Computed values

1. [Fe(NH3)(H2O)5]²⁺ in aqueous solution, quintet complex with an octahedral structure: B3LYP-D4/C-PCM with 12 explicit outer waters ⟨r(Fe–NH₃)⟩ 2.164 Å, mean bond length ⟨Fe–O_w⟩ 2.195 Å, total number of HBs donated to the outer solvating waters 10, number of HOH···solute hydrogen bonds from the outer waters 3
2. aqueous [Fe(NH3)3(H2O)3]³⁺, octahedral, sextet: B3LYP-D4/C-PCM with 12 explicit outer waters ⟨r(Fe–NH₃)⟩ 2.135 Å, mean bond length ⟨Fe–O_w⟩ 2.054 Å, total number of HBs donated to the outer solvating waters 8, number of HOH···solute hydrogen bonds from the outer waters 2
3. [Fe(NH3)(OH)(H2O)4]²⁺ in aqueous solution, geometry: octahedral, multiplicity: 6: B3LYP-D4/C-PCM with 12 explicit outer waters ⟨r(Fe–NH₃)⟩ 2.134 Å, average Fe–OH bond length 1.882 Å, mean bond length ⟨Fe–O_w⟩ 2.110 Å, total number of HBs donated to the outer solvating waters 11, number of HOH···solute hydrogen bonds from the outer waters 3
4. [Fe(NH3)6]²⁺ in aqueous solution, quintet complex with an octahedral structure: B3LYP-D4/C-PCM with 12 explicit outer waters ⟨r(Fe–NH₃)⟩ 2.241 Å, total number of HBs donated to the outer solvating waters 4, number of HOH···solute hydrogen bonds from the outer waters 0.00